| Formula | Case | Theory | Remark | ΔE vs. stoichiometric interface (ref. O2, 0 K, no correction) [eV per O added] |
|---|---|---|---|---|
| orthorhombic (Pca2_1) ZrO2(001) ferroelectric capacitor with Ti-terminated TiN(111) electrodes at zero bias | 8 cation planes thick, rock-salt TiN strained to fit the film, abrupt single-domain model, polarization counted from cubic fluorite, with 1 O added for each outermost cation at its top interface, polarized away from the top interface | RPBE on r2SCAN+rVV10 geometries | not checked against measurements; includes any change in the interface's reconstruction | -4.41 |
| a shorted capacitor of polar (Pca21) ZrO2 (111) between Ru(0001) electrodes | 6 cation planes thick, hcp Ru strained to fit the film, abrupt single-domain model, polarization counted from cubic fluorite, with 1 O added for each outermost cation at its top interface, polarized toward the top interface | PBEsol on r2SCAN+rVV10 geometries | not checked against measurements; includes any change in the interface's reconstruction | -2.53 |
| (0001)-oriented wurtzite Al0.67Sc0.33N between shorted (111)-oriented platinum electrodes | 8 cation planes thick, ordered alloy with zigzag chains of the rarer cation, fcc Pt strained to fit the film, single domain, with 1/3 O added for each outermost cation at its top interface, polarized away from the top interface | PBEsol with a finer k-mesh on r2SCAN+rVV10 geometries | not checked against measurements; an interface reacted; includes any change in the interface's reconstruction | -3.00 |
| orthorhombic (Pca2_1) HfO2(001) ferroelectric capacitor with Ti-terminated TiN(111) electrodes at zero bias | 8 cation planes thick, rock-salt TiN strained to fit the film, abrupt single-domain model, polarization counted from cubic fluorite, with 1 O added for each outermost cation at its top interface, polarized away from the top interface | LDA on r2SCAN+rVV10 geometries | not checked against measurements; includes any change in the interface's reconstruction | -5.29 |